Simulation summary

SrPtIn2 (Cmcm), r2SCAN structure, axes a < c < b by r²SCAN with spin–orbit coupling + Boltzmann transport with a constant mean free path (remark: the same calculation in r2SCAN missed its lab check) -> low-field ordinary Hall constant at 295 K for a field applied along the a direction (positive if hole-like) -6.14 ×10⁻¹⁰ m³/C, 295 K ordinary Hall coeff. (low field, B along b, − for electrons, + for holes) 2.77 ×10⁻¹⁰ m³/C, ordinary Hall coefficient R0 in the low-field limit (T = 295 K, H ∥ c, negative for electrons) -2.04 ×10⁻¹⁰ m³/C, ordinary RH at 295 K (low-field limit, directional average, negative if electron-like) -1.80 ×10⁻¹⁰ m³/C
gas-phase ligand exchange Rh(cod)Cp + Al(CH3)3 → Rh(CH3)(cod) + Al(CH3)2Cp, cod: 1,5-cyclooctadiene by transition-state theory with Eckart tunneling on PBE0-D3(BJ)//ωB97X-D3(BJ) (remark: not checked against measurements) -> log10 of the high-pressure-limit rate constant (cm³ molecule⁻¹ s⁻¹) at 100 °C -29.0, log10 of the high-pressure-limit rate constant (cm³ molecule⁻¹ s⁻¹) at 200 °C -24.6, log10 of the high-pressure-limit rate constant (cm³ molecule⁻¹ s⁻¹) at 300 °C -22.3, log10 of the high-pressure-limit rate constant (cm³ molecule⁻¹ s⁻¹) at 400 °C -21.2
gaseous TiCl(NH2), name: amidochlorotitanium by B2GP-PLYP-D3(BJ)//ωB97X-D3(BJ) (remark: the singlet is spin-contaminated, so the true gap is probably about twice this) -> singlet energy relative to the triplet (without ZPE) 0.43 eV
7 atomic planes of B1 TaN(111), Ta-terminated, between Os2Al3-type Ru2Al3(110) electrodes, stack listed bottom to top, 4:15:4 surface unit cells, maximum strain 3.2%, twist between close-packed rows of successive crystals 11° then 11° by DFT (r2SCAN) (remark: an idealized interface) -> net Bader charge per unit area of the lower Ru2Al3 -1.9 e/nm², Q_Bader/A of the TaN 3.8 e/nm², net Bader charge per unit area of the upper Ru2Al3 -1.9 e/nm²
2H-WS2 (P6_3/mmc), substitutional In on the W site by r²SCAN+rVV10 with HSE06 band edges (remark: this method missed its lab check) -> highest stable defect charge state 0.00 e, lowest thermodynamically stable charge state -2 e
rearranged F-containing amorphous Al2O3 after adsorption of 3.6 HF/nm², reaction HF(g) → HF(surface, split or whole), simulation cell with a 1.11 nm² cross-section parallel to the surface by rev-vdW-DF2//r²SCAN+rVV10 (remark: not checked against measurements; a rebuilt layer, which a real surface needn't reach; one patch of a glass that a learned potential made) -> average reaction energy from zero to this coverage -1.26 eV, mean ΔE_rxn from 1.8 nm⁻² up to this coverage -1.09 eV
methylated a-SiO2 (SiOCH model) with 2.8 Si-CH3 and 1.4 OH per nm², reaction PhPO3H2 → C6H6O3P* + H* (by O-H scission, opening one of the surface's Si-O bonds; PhPO3H2 = phenylphosphonic acid), cell footprint 1.45 nm² by ωB97M-V//r²SCAN+rVV10 (remark: not checked against measurements; one patch of a glass that a learned potential made; the slab may have a lower form) -> reaction energy to the adsorbed products, relative to the separated reactants -0.62 eV
gas-phase reaction TiCl3(OSiMe3) → TiCl3 + OSiMe3 by r²SCAN-D4//PBE0-D3(BJ) (remark: not checked against measurements) -> BDE_298 476.4 kJ/mol
free-standing (110) slab of monoclinic (P21/c) ZrO2 with 6 cation layers, clean surface by r²SCAN+rVV10 (remark: not checked against measurements; the k-mesh can miss a band edge) -> two-surface average ionization energy (IE) 6.08 eV, mean of the top- and bottom-surface EAs 1.88 eV, theoretical E_gap (counting any surface states) 4.19 eV
gaseous IrCp(CO)(N2), name: carbonyl(cyclopentadienyl)(dinitrogen)iridium by ωB97M-V//ωB97X-D3(BJ) (remark: not checked against measurements) -> VIE 7.18 eV, adiabatic ionisation potential (AIP) 6.94 eV, AEA to a weakly bound anionic complex of fragments 0.32 eV, vertical detachment energy of the anion (weakly bound fragments) 1.80 eV
CHCCHC* → 2 CHC* on Ru(10-15) by r²SCAN+rVV10//rev-vdW-DF2 (remark: the same calculation in rev-vdW-DF2 missed its lab check) -> activation energy from the adsorbed reactant 1.07 eV
bare monoclinic HfO2(-111), Cl atom (in Cl3Hf; bonded to Hf) of the adsorbed product of the step HfCl4 → HfCl3* + Cl*, coverage 0.76 per nm² by r²SCAN on r²SCAN+rVV10 geometries (remark: the product may have lower forms) -> ground-state q_Bader(Cl) -0.59 e, atoms-in-molecules (AIM) charge on Cl with the core vacancy present and its charge counted 0.12 e, Bader electrons gained by the adsorbate upon core-hole creation (overestimates the charge transfer) 0.23
clean Mo(110) surface, reaction Mo(NtBu)2(NMe2)2 → Mo(NtBu)2(NMe2)* + NMe2* (Mo(NtBu)2(NMe2)2 = bis(tert-butylimido)bis(dimethylamido)molybdenum) at a full inhibitor layer of pyridine (bound by pyridine → C5H4N* + ½ H2; 4.6 per nm²), less one molecule per cell,, A = 1.54 nm², P = 10 Pa by transition-state theory on rev-vdW-DF2//r²SCAN+rVV10 (remark: not checked against measurements; from a constrained structure, not a true saddle; the top may be a constrained point on the way into the layer; with estimated vibrations) -> log10 of the reverse rate constant in s⁻¹ at 250 °C -1.9, log10 of the reaction probability at 250 °C -25.9
the gas-phase silylation Al(N(CH3)2)3 + SiH4 → Al(N(CH3)2)2(SiH3) + HN(CH3)2 by PBE0-D3(BJ)//ωB97X-D3(BJ) (remark: not checked against measurements) -> activation enthalpy ΔH‡ at 298 K for the singlet pathway from isolated reactants 80.3 kJ/mol
w-Al0.83Sc0.17N:Gd with Gd at 4.17% of cation sites, stress-free, single Al38Sc8Gd2N48 special quasirandom structure, collective polarization reversal through the hexagonal-BN-like intermediate by DFT (LDA) (remark: the same calculation in r2SCAN+rVV10 missed its lab check; real films switch at far lower fields) -> homogeneous-switching coercive field from the path's steepest slope, forward 17.9 MV/cm, ideal coercive field from the steepest point of the switching energy profile, backward 17.9 MV/cm
EtOH adsorbed on a free monolayer of MoS2, with one top S in 16 missing, coverage 0.72 per nm², intact by r²SCAN+rVV10 -> shortest nonbonded H···S distance between adsorbate H and surface S 2.79 Å